r²SCAN ΔSCF on r²SCAN+rVV10 geometries predicts that a surface Si atom (bonded to 3 N, and to Si of the adsorbate; 0.2 Å below the adsorbate-free surface's top heavy atom) beside reacted Si2H6 (split into SiH2 (on N and Si), H (on Si) and SiH3 (on N and Si)) on clean β-Si3N4(0001) slab (0.67 nm⁻² coverage) (remark: its lab check passed, but had no case like this; the surface is metastable, as it has a lower form; other products may be lower) has a Si 2p3/2 binding energy (referenced to the vacuum level of the adsorbate-free surface, calibrated to one measured line) of 107.07 eV, a silicon 2p3/2 core-electron binding energy shift (ΔCEBE) from the same level in the substrate of 0.26 eV, an initial-state component of the Si 2p3/2 binding energy shift with respect to the substrate line of 0.47 eV and a final-state (screening) contribution to the Si 2p3/2 binding energy shift from the substrate line of -0.21 eV.